PBE+D3(BJ) run on AlB3N4 (Pmm2) finished: longest distance from B to its first shell of neighbours = 1.578 Å
DFT (PBEsol) run on Fe2NiPtB4 (Pm), biaxial ε_∥ = -2%, (001) plane finished: longest distance from B to its first shell of neighbours = 2.366 Å, strain normal to the (001) plane = 3.278 %
DFT (PBEsol) run on Ru3AuAlB7 (Pm), -2% biaxial strain in the (001) plane finished: longest distance from B to its first shell of neighbours = 2.191 Å, strain normal to the (001) plane = 4.028 %
DFT (PBEsol) run on Y2FeCo3B4 (C222), +1.2% uniaxial strain parallel to [001] finished: longest distance from B to its first shell of neighbours = 1.999 Å, mean transverse strain = -0.251 %
rVV10 run on Ga2B2N3As (Pmm2), at 2 GPa finished: longest distance from B to its first shell of neighbours = 1.692 Å, change in volume = -6.072 %
DFT (PBEsol) run on Cr3B4 (Immm), biaxial ε_∥ = +1.5%, (100) plane finished: longest distance from B to its first shell of neighbours = 1.768 Å, strain normal to the (100) plane = -1.008 %
DFT (PBEsol) run on ordered Hf0.5Ti0.5B (Pmc2_1), -2% uniaxial strain parallel to [100] finished: longest distance from B to its first shell of neighbours = 1.805 Å, mean transverse strain = 0.329 %
rev-vdW-DF2 run on AlB5N6 (Amm2), at 1 GPa finished: longest distance from B to its first shell of neighbours = 1.541 Å, change in volume = -2.635 %
rev-vdW-DF2 run on Al3B5N8 (Pmm2), at 2 GPa finished: longest distance from B to its first shell of neighbours = 1.633 Å, change in volume = -5.015 %
DFT (PBEsol) run on Co4B3 (C2/c), +3% uniaxial strain parallel to [010] finished: longest distance from B to its first shell of neighbours = 2.327 Å, mean transverse strain = -0.992 %
DFT (PBEsol) run on Ba3B2N4 (P2_12_12_1) finished: longest distance from B to its first shell of neighbours = 1.355 Å